{"formula": "Ti (101̄1)/TbHg (110) junction", "xc": "r2SCAN+rVV10", "work of separation [J/m²]": 2.88, "shortest distance across [Å]": 2.77, "contact potential [eV]": 0.31}
{"formula": "Al_Ge at the NiGe(212)/Ge(001) interface", "case": "2D concentration of 1.55×10¹⁴ atoms per cm²", "xc": "r²SCAN", "remark": "the contact is strongly strained; an idealized interface; this method failed its lab check", "energy relative to the main interface site (in place of Ge, in the interior of NiGe) [eV]": 0.19}
{"formula": "Cu₂ZnSiS₄ (010)/hexagonal ZnS (101̄0) [4H polytype]", "xc": "r2SCAN+rVV10 with HSE06 band edges", "valence offset (film less substrate) [eV]": 0.67, "conduction offset (film less substrate) [eV]": -0.07}
{"formula": "PdSi contact on GaN (101̄0)", "xc": "r2SCAN with HSE06 band edges", "remark": "this method failed its lab check", "electron barrier [eV]": 0.86, "hole barrier [eV]": 2.29}
{"formula": "single-layer α-In₂Se₃ (tetrahedral In down)/IrTe₂", "xc": "r2SCAN+rVV10", "change of vacuum level on adding the sheet [eV]": 1.191}
{"formula": "V₃Sn (100)/Ag₂BaGeS₄ (001) junction", "xc": "r2SCAN+rVV10", "shortest distance across [Å]": 2.29, "interface dipole [eV]": -0.12}
{"formula": "Pd in place of Ni at the interface of NiSi0.5Ge0.5(010) on Si0.5Ge0.5(001)", "case": "1.62×10¹⁴ per cm²", "xc": "r²SCAN", "remark": "an idealized interface; this method failed its lab check", "electron barrier [eV]": 0.52, "hole barrier [eV]": 0.08}
{"formula": "rhombohedral CuAlO₂ (011̄2)/VFeSb (100) junction", "xc": "r2SCAN+rVV10", "work of separation [J/m²]": 1.28, "shortest distance across [Å]": 2.07, "interface dipole [eV]": -0.03}
{"formula": "S substituting for Ge or Si at the CoSi₂(001)/Si₀.₅Ge₀.₅(001) interface", "case": "2D concentration of 1.62×10¹⁴ atoms per cm²", "xc": "r²SCAN", "remark": "another sort of site lies lower; a nearly equal site gives another shift; the Fermi level reaches a band edge; a lone dopant may differ; an idealized interface; this method failed its lab check", "shift of the electron barrier (doped less clean) [eV]": 0.16}
{"formula": "P4/mmm PdHg(110) on P63/mmc Ru(10-10)", "xc": "r2SCAN+rVV10", "work of separation [J/m²]": 3.00, "shortest distance across [Å]": 2.50, "contact potential [eV]": -0.38}
{"formula": "Ti-terminated Ti₂AlC (0001) with a Mg (0001) overlayer", "xc": "r2SCAN+rVV10", "work of separation [J/m²]": 2.66, "work of adhesion (at most twice the metal's surface energy) [J/m²]": 1.33, "contact angle [degrees]": 0, "spacing [Å]": 2.64}
{"formula": "amorphous Al0.6Pr0.4O1.5 on 4H-SiC", "xc": "r²SCAN", "remark": "a learned potential made the glass", "insulator density [g/cm³]": 4.566, "insulator's optical permittivity": 3.274}